First-principles data

Task: estimate the DFT (r2SCAN) result for the recoil ejection of Cl from the surface of chlorinated rutile TiO2(110), with 2.6 terminal Cl and 2.6 bridging Cl per nm² (outward normal impulse on an outermost chlorine atom bound to 1 surface titanium atom, 1.15 nm² simulation cell at 0 K).
Answer: Cl–Ti bond length to the surface before the recoil 2.21 Å, Bader partial charge on the recoil chlorine atom before it is kicked -0.49 e and pre-recoil average Bader net charge of the titanium atoms bonded to it 2.22 e